DFT results

r2SCAN+rVV10 gives a shorted capacitor of wurtzite AlN (0001) on Pt(111) and under Ti-ended TiN(111) (8 cation planes thick, fcc Pt and rock-salt TiN strained to fit the film, abrupt single-domain model, polarized away from the top interface, planes counted from the interface that the polarization points away from) (remark: not checked against measurements) a DOS(E_F) of cation plane 1 of 0.016 per eV per cation, a DOS(E_F) of cation plane 2 of 0.00091 per eV per cation, a DOS(E_F) of cation plane 3 of 0.00013 per eV per cation, a DOS(E_F) of cation plane 4 of 1.9e-05 per eV per cation, a DOS(E_F) of cation plane 5 of 4e-05 per eV per cation and a DOS(E_F) of cation plane 6 of 0.00035 per eV per cation.
r2SCAN+rVV10 predicts that a shorted capacitor of wurtzite Al0.67Sc0.33N (0001) between Mo(110) electrodes (8 cation planes thick, ordered alloy with zigzag chains of the rarer cation, at +2% biaxial strain, bcc Mo strained to fit the film, abrupt single-domain model, planes counted from the interface that the polarization points away from) (remark: not checked against measurements; the electrode is strained by up to 5.7%) has a DOS(E_F) of cation plane 1 of 0.046 per eV per cation, a DOS(E_F) of cation plane 2 of 0.0059 per eV per cation, a DOS(E_F) of cation plane 3 of 0.00085 per eV per cation, a DOS(E_F) of cation plane 4 of 0.00016 per eV per cation, a DOS(E_F) of cation plane 5 of 0.00035 per eV per cation and a DOS(E_F) of cation plane 6 of 0.0018 per eV per cation.
r2SCAN+rVV10 predicts that (001)-oriented polar orthorhombic ZrO₂ (space group Pca2_1) between short-circuited (110)-oriented molybdenum electrodes (8 cation planes thick, bcc Mo strained to fit the film, abrupt single-domain model, polarization counted from cubic fluorite, with 1/2 N added for each outermost cation at its top interface, polarized away from the top interface, planes counted from the interface that the polarization points away from) (remark: not checked against measurements) has a DOS(E_F) of cation plane 1 of 0.061 per eV per cation, a DOS(E_F) of cation plane 2 of 0.0040 per eV per cation, a DOS(E_F) of cation plane 3 of 0.00023 per eV per cation, a DOS(E_F) of cation plane 4 of 1.9e-05 per eV per cation, a DOS(E_F) of cation plane 5 of 4.8e-05 per eV per cation and a DOS(E_F) of cation plane 6 of 0.00068 per eV per cation.